Relaxed structures from a DFT study of the reaction CH2C(CH2)NCHC* → CH2C(CH2)N* + CHC* on Si-terminated NiSi2(111) precovered with 15.6 Si per nm²

They can include metastable forms and reference structures, such as a clean host or a free molecule. Learned potentials proposed many of the starting structures, and made any amorphous part.

A slab (Ni36Si90), relaxed in rev-vdW-DF2 with the first 54 atoms held:
126
Lattice="11.5344 0 0 -5.7672 9.9891 0 0 0 30" pbc="T T F"
Si 0 2.22 6
Si 3.845 2.22 6
Si 7.69 2.22 6
Si -1.922 5.55 6
Si 1.922 5.55 6
Si 5.767 5.55 6
Si -3.845 8.879 6
Si 0 8.879 6
Si 3.845 8.879 6
Ni 1.922 1.11 6.785
Ni 5.767 1.11 6.785
Ni 9.612 1.11 6.785
Ni 0 4.44 6.785
Ni 3.845 4.44 6.785
Ni 7.69 4.44 6.785
Ni -1.922 7.769 6.785
Ni 1.922 7.769 6.785
Ni 5.767 7.769 6.785
Si 0 0 7.57
Si 3.845 0 7.57
Si 7.69 0 7.57
Si -1.922 3.33 7.57
Si 1.922 3.33 7.57
Si 5.767 3.33 7.57
Si -3.845 6.659 7.57
Si 0 6.659 7.57
Si 3.845 6.659 7.57
Si 1.922 1.11 9.139
Si 5.767 1.11 9.139
Si 9.612 1.11 9.139
Si 0 4.44 9.139
Si 3.845 4.44 9.139
Si 7.69 4.44 9.139
Si -1.922 7.769 9.139
Si 1.922 7.769 9.139
Si 5.767 7.769 9.139
Ni 0 0 9.924
Ni 3.845 0 9.924
Ni 7.69 0 9.924
Ni -1.922 3.33 9.924
Ni 1.922 3.33 9.924
Ni 5.767 3.33 9.924
Ni -3.845 6.659 9.924
Ni 0 6.659 9.924
Ni 3.845 6.659 9.924
Si 0 2.22 10.709
Si 3.845 2.22 10.709
Si 7.69 2.22 10.709
Si -1.922 5.55 10.709
Si 1.922 5.55 10.709
Si 5.767 5.55 10.709
Si -3.845 8.879 10.709
Si 0 8.879 10.709
Si 3.845 8.879 10.709
Si -1.899 3.318 12.278
Si 1.945 3.316 12.278
Si 5.791 3.316 12.278
Si -3.822 6.646 12.278
Si 0.023 6.646 12.278
Si 3.868 6.646 12.277
Si -5.744 9.977 12.277
Si -1.899 9.975 12.277
Si 1.946 9.976 12.277
Ni 0.021 2.208 13.068
Ni 3.868 2.206 13.067
Ni 7.714 2.207 13.068
Ni -1.9 5.538 13.067
Ni 1.945 5.537 13.068
Ni 5.789 5.536 13.067
Ni -3.822 8.866 13.066
Ni 0.023 8.866 13.066
Ni 3.868 8.866 13.064
Si 1.945 1.097 13.863
Si 5.791 1.097 13.863
Si 9.636 1.096 13.865
Si 0.023 4.428 13.865
Si 3.868 4.426 13.863
Si 7.713 4.427 13.864
Si -1.899 7.757 13.864
Si 1.947 7.757 13.863
Si 5.791 7.756 13.864
Si 0.041 2.2 15.421
Si 3.887 2.198 15.418
Si 7.733 2.199 15.42
Si -1.881 5.528 15.42
Si 1.964 5.529 15.419
Si 5.809 5.529 15.419
Si -3.803 8.859 15.418
Si 0.042 8.859 15.418
Si 3.888 8.858 15.415
Ni 1.971 1.085 16.224
Ni 5.817 1.085 16.224
Ni 9.661 1.081 16.226
Ni 0.048 4.416 16.227
Ni 3.893 4.413 16.224
Ni 7.738 4.415 16.225
Ni -1.873 7.744 16.226
Ni 1.973 7.745 16.224
Ni 5.816 7.745 16.225
Si -1.877 3.306 16.97
Si 1.967 3.308 16.972
Si 5.812 3.308 16.971
Si -3.799 6.638 16.972
Si 0.046 6.639 16.973
Si 3.89 6.637 16.97
Si -5.721 9.967 16.972
Si -1.877 9.968 16.969
Si 1.967 9.967 16.972
Si 1.881 1.149 18.635
Si 5.731 1.148 18.635
Si 9.573 1.148 18.636
Si -0.038 4.479 18.641
Si 3.804 4.476 18.637
Si 7.648 4.481 18.64
Si -1.961 7.807 18.639
Si 1.884 7.809 18.636
Si 5.726 7.81 18.637
Si 3.81 0.039 19.586
Si 7.657 0.037 19.592
Si 11.498 0.038 19.592
Si 1.886 3.365 19.591
Si 5.732 3.366 19.59
Si 9.576 3.368 19.587
Si -0.034 6.699 19.592
Si 3.81 6.694 19.587
Si 7.653 6.701 19.591
